Simulation summary

When a MgCu2/AlGaSb2 (110) stack is calculated with r2SCAN with HSE06 band edges (remark: this method failed its lab check), the electron barrier is 0.36 eV and the hole barrier is 0.48 eV.